{"compound": "TiMoCu", "space_group": "P4/nmm, #129", "method": "hybrid DFT (HSE06)", "DOS within ~0.2 eV of E_F [states/eV per atom]": 0.380}
{"compound": "RuNi₄Al₅", "space_group": "P4/m, #83", "system": "(110)-oriented surface, 13.6 Å thin film", "method": "DFT-PBEsol", "DOS within ~0.2 eV of E_F [states/eV per atom]": 0.461}
{"compound": "calcium iridate (CaIrO₃)", "space_group": "Cmcm, #63", "system": "(110)-oriented surface, 6.0 Å thin film", "method": "DFT-PBEsol", "DOS within ~0.2 eV of E_F [states/eV per atom]": 0.461}
{"compound": "ScFeSi", "space_group": "P4/nmm", "system": "(100) surface, 7.8 Å film", "method": "DFT (r2SCAN)", "remark": "doubtful", "DOS within ~0.2 eV of E_F [states/eV per atom]": 0.624, "spin polarization P close to the Fermi level [%]": -1.14, "maximum atom-resolved spin moment [Bohr magnetons]": 2.287}
{"compound": "Co2PtNi2", "space_group": "R-3m", "system": "(10-11) surface, 4.4 Å film", "method": "DFT (r2SCAN)", "DOS within ~0.2 eV of E_F [states/eV per atom]": 1.011, "spin polarization P close to the Fermi level [%]": -68.47, "maximum atom-resolved spin moment [Bohr magnetons]": 2.134}
{"compound": "Ta₂Rh", "space_group": "I4/mcm, #140", "system": "(101)-oriented surface, 11.9 Å thin film", "method": "DFT (r2SCAN)", "DOS within ~0.2 eV of E_F [states/eV per atom]": 0.895}
{"compound": "FeCo6Ga5", "space_group": "Cmmm", "system": "(010) surface, 6.0 Å film", "method": "hybrid DFT (HSE06)", "remark": "doubtful: the cells may be in different spin or electronic states, so their differences needn't come from the stated change", "DOS within ~0.2 eV of E_F [states/eV per atom]": 0.274, "spin polarization P close to the Fermi level [%]": 6.18, "maximum atom-resolved spin moment [Bohr magnetons]": 3.162}
{"compound": "Pd3Ag", "space_group": "Pm-3m", "system": "(111) surface, 9.0 Å film", "method": "vdW-DF-cx", "DOS within ~0.2 eV of E_F [states/eV per atom]": 1.248}
{"compound": "Mg₄LaIr₂", "space_group": "P4₂/mnm, #136", "system": "(100)-oriented surface, 4.2 Å thin film", "method": "DFT (r2SCAN)", "DOS within ~0.2 eV of E_F [states/eV per atom]": 0.579}
{"compound": "Y₂HfN₃", "space_group": "I4/mmm, #139", "system": "(110)-oriented surface, 9.5 Å thin film", "method": "r2SCAN+SOC", "DOS within ~0.2 eV of E_F [states/eV per atom]": 0.193}
{"compound": "Mg₃Y₃IrPt₂", "space_group": "P6̄2m, #189", "system": "(101̄0)-oriented surface, 18.9 Å thin film", "method": "r2SCAN+D3(BJ)", "DOS within ~0.2 eV of E_F [states/eV per atom]": 0.657}
{"compound": "TaV₂Ru", "space_group": "F4̄3m, #216", "system": "(110)-oriented surface, 6.5 Å thin film", "method": "r2SCAN+SOC", "DOS within ~0.2 eV of E_F [states/eV per atom]": 1.119}
{"compound": "Zr₂AuAg", "space_group": "P4mm, #99", "system": "(110)-oriented surface, 9.8 Å thin film", "method": "rVV10", "DOS within ~0.2 eV of E_F [states/eV per atom]": 0.788}
{"compound": "MoFe₂Pt₃", "space_group": "P4/mmm, #123", "system": "(101)-oriented surface, 10.5 Å thin film", "method": "WC", "DOS within ~0.2 eV of E_F [states/eV per atom]": 0.914, "spin polarization P close to the Fermi level [%]": -36.81, "maximum atom-resolved spin moment [Bohr magnetons]": 3.261}
{"compound": "Ag2PO4", "space_group": "Fddd", "system": "(001) surface, 11.8 Å film", "method": "DFT (r2SCAN)", "DOS within ~0.2 eV of E_F [states/eV per atom]": 0.420}
{"compound": "ScAgGe", "space_group": "P-6m2", "system": "(11-20) surface, 10.8 Å film", "method": "DFT (r2SCAN)", "DOS within ~0.2 eV of E_F [states/eV per atom]": 0.458}
{"compound": "Nb₅Te", "space_group": "Cmmm, #65", "system": "(010)-oriented surface, 13.7 Å thin film", "method": "hybrid DFT (HSE06)", "DOS within ~0.2 eV of E_F [states/eV per atom]": 0.677}
{"compound": "TiTa₂Ru₄Al", "system": "(110) film, approx. thickness 9 Å, Ga instead of the outermost Al", "method": "SOGGA", "DOS within ~0.2 eV of E_F [states/eV per atom]": 0.547}
{"compound": "SrTiIr", "space_group": "P4/nmm", "system": "(100) surface, 6.4 Å film", "method": "DFT (LDA)", "DOS within ~0.2 eV of E_F [states/eV per atom]": 1.254}
{"compound": "LaPt₄CuGa₂", "space_group": "R3̄m, #166", "system": "(112̄0)-oriented surface, 10.6 Å thin film", "method": "hybrid DFT (HSE06)", "DOS within ~0.2 eV of E_F [states/eV per atom]": 0.329}
{"compound": "Y₅Ru₄Ga", "space_group": "P4/mmm, #123", "method": "GAM", "remark": "doubtful", "DOS within ~0.2 eV of E_F [states/eV per atom]": 0.763}
{"compound": "Ti2Pd2Sn", "space_group": "R-3m", "system": "(10-11) surface, 3.7 Å film", "method": "DFT-PBEsol", "DOS within ~0.2 eV of E_F [states/eV per atom]": 1.293, "spin polarization P close to the Fermi level [%]": 24.45, "maximum atom-resolved spin moment [Bohr magnetons]": 0.248}
{"compound": "Hf₃NbCN₂", "space_group": "Imm2, #44", "method": "GAM", "DOS within ~0.2 eV of E_F [states/eV per atom]": 0.418}
{"compound": "BaPdAgZn", "space_group": "R3m", "method": "r2SCAN+D3(BJ)-ATM", "DOS within ~0.2 eV of E_F [states/eV per atom]": 0.374, "avg. Fermi velocity v_F [10⁵ m/s]": 5.962}
{"compound": "Ti2V2C3", "space_group": "C2/m", "system": "(010) surface, 7.5 Å film", "method": "DFT-PBEsol", "DOS within ~0.2 eV of E_F [states/eV per atom]": 0.557}
{"compound": "α-polonium", "system": "(110)-oriented surface, 11.7 Å thin film", "method": "r2SCAN+SOC", "remark": "doubtful", "DOS within ~0.2 eV of E_F [states/eV per atom]": 0.603}
{"compound": "Au2Cu13", "space_group": "P-1", "system": "(010) surface, 10.8 Å film", "method": "DFT (r2SCAN)", "DOS within ~0.2 eV of E_F [states/eV per atom]": 0.284}
{"compound": "Ti₂Sn", "system": "(10-10) film, approx. thickness 8 Å, Si instead of the outermost Sn", "method": "DFT-PBEsol", "DOS within ~0.2 eV of E_F [states/eV per atom]": 1.300, "spin polarization P close to the Fermi level [%]": 0.58, "maximum atom-resolved spin moment [Bohr magnetons]": 0.468}
{"compound": "V₄WRu", "space_group": "Cmmm, #65", "system": "(100)-oriented surface, 4.2 Å thin film", "method": "DFT (r2SCAN)", "DOS within ~0.2 eV of E_F [states/eV per atom]": 1.342}
{"compound": "BaNiGe₂", "space_group": "R3̄m, #166", "system": "(112̄0)-oriented surface, 8.1 Å thin film", "method": "v2-sregTM", "DOS within ~0.2 eV of E_F [states/eV per atom]": 0.660}
{"compound": "tetragonal cerium dicarbide", "system": "(110)-oriented surface, 10.5 Å thin film", "method": "MS1", "remark": "doubtful: the average over energy may be far from the value at the Fermi level itself, and can even change the other way", "DOS within ~0.2 eV of E_F [states/eV per atom]": 1.605}
{"compound": "Mg₄YCu₂", "space_group": "R3̄m, #166", "system": "(101̄1)-oriented surface, 12.2 Å thin film", "method": "DFT (LDA)", "remark": "doubtful", "DOS within ~0.2 eV of E_F [states/eV per atom]": 0.440}